Computed values

We ran rev-vdW-DF2 on substitutional defect Pb_W in an unsupported 2H-WSe2 sheet one monolayer thick (remark: such values missed their lab check) and found that its E(2-/-) - E_VBM is 1.67 eV, its E_CBM - E(2-/-) is -0.07 eV and its (-1/-2) charge transition level relative to the vacuum level is -3.64 eV.